Calculated properties

TiMoGe (Pnma), +1% uniaxial strain along [010] by DFT (PBEsol) -> density of states N(E) averaged over approximately EF ± 0.4 eV 0.547 states/eV per atom, strain energy Es 0.716 meV per atom, uniaxial normal stress (compression negative) 1.572 GPa
RuCoNi2Si8 (R-3m, #166), at 3 gigapascals by hybrid DFT (HSE06) -> density of states N(E) averaged over approximately EF ± 0.4 eV 0.203 states/eV per atom
AlTa2W8 (C2/m, #12) by DFT (PBEsol) -> density of states N(E) averaged over approximately EF ± 0.4 eV 0.596 states/eV per atom, Hill shear modulus 111.5 GPa, VRH Young's modulus 294.5 GPa, Hill-averaged Poisson ratio 0.320, longitudinal sound speed in the polycrystalline material 4.888 km s⁻¹, speed of sound (shear waves, polycrystal) 2.515 km s⁻¹
Ta2Ni3PdAu2 (Ibam, #72), Ibam atomic arrangement with 25% mixed pairs by DFT (PBEsol) -> density of states N(E) averaged over approximately EF ± 0.4 eV 0.698 states/eV per atom, E − E(C222 ordering) -28.66 meV per atom
Ba2CoPO6 (Fm-3m, #225), ferromagnetic by DFT (PBEsol) -> density of states N(E) averaged over approximately EF ± 0.4 eV 0.402 states/eV per atom, spin polarization near the Fermi level -86.77 %, largest single-site spin moment (m_max) 2.768 μB
WNbSeTe3 (P3m1) by SCAN+rVV10 -> density of states N(E) averaged over approximately EF ± 0.4 eV 0.505 states/eV per atom
TiCoSi (Pnma, #62), -2% [100] uniaxial strain by LDA (VWN) -> density of states N(E) averaged over approximately EF ± 0.4 eV 0.779 states/eV per atom
Co2Pt2Ni3Al7 (P4/mmm) by DFT (PBEsol) -> density of states N(E) averaged over approximately EF ± 0.4 eV 0.455 states/eV per atom, Hill shear modulus 65.93 GPa, VRH Young's modulus 177.1 GPa, C11 236.0 GPa, C12 152.8 GPa, C13 174.9 GPa
Ti2Ru2CoCuAl2 (P-4m2), P-4m2 order with 67% unlike pairs by DFT (PBEsol) -> density of states N(E) averaged over approximately EF ± 0.4 eV 0.406 states/eV per atom, energy measured from that of the P-4m2 ordering with an unlike-pair fraction of 100% -24.94 meV per atom
Nb5WC3N3 (P3m1) by DFT (PBEsol) -> density of states N(E) averaged over approximately EF ± 0.4 eV 0.380 states/eV per atom
Sn4Ta4TeSe3 (I4mm), +2% biaxial strain in the (001) plane by TASK -> density of states N(E) averaged over approximately EF ± 0.4 eV 0.342 states/eV per atom
TaNb5C3Se6 (Cm, #8) by r2SCAN+D3(BJ) -> density of states N(E) averaged over approximately EF ± 0.4 eV 0.238 states/eV per atom, Hill shear modulus 43.37 GPa, VRH Young's modulus 107.9 GPa, Hill-averaged Poisson ratio 0.244